{"formula": "alpha-Ti", "case": "Sr_Ti, 5.56% Sr doping", "xc": "HSEsol", "density of states within about 0.4 eV of the Fermi level [states/eV per atom]": 0.721}
{"formula": "Y3Pd3Zn2Cd", "sg": "Amm2", "xc": "r²SCAN", "energy of formation [eV/atom]": -0.76}